First-principles data

formula & system & method & remark & result \\
\hline
rutile GeO$_{2}$ (P42/mnm) containing 1.5×10²¹ cm⁻³ substitutional Sn on Ge sites (4.17% site fraction) & non-SOC calculation, ordered array of neutral impurities, host at its undoped r2SCAN lattice constants & LAK on r2SCAN geometries & not checked against measurements & electron–dopant coupling strength (RMS matrix element × cell volume, Δk = 0.73 Å⁻¹, 1.54 eV from the CB edge) 3 eV Å³ \\
zirconium-doped TiO$_{2}$ in the anatase (I41/amd) structure (Zr on 6.25% of Ti sites, 1.8×10²¹ Zr atoms per cm³) & non-SOC calculation, ordered array of neutral impurities, host at its undoped r2SCAN lattice constants & r2SCAN & not checked against measurements & electron–dopant coupling strength (RMS matrix element × cell volume, Δk = 0.66 Å⁻¹, 0.12 eV from the CB edge) 36 eV Å³ \\